Simulation summary

At the rev-vdW-DF2 level, CH2N adsorbed on Mo(321) shows a nearest-neighbour C_ads–Mo_surf distance of 2.32 Å, a nearest-neighbour N_ads–Mo_surf distance of 2.08 Å, a maximum C-H bond length within the adsorbate of 1.13 Å and an intramolecular C–N bond length of the adsorbed species of 1.43 Å.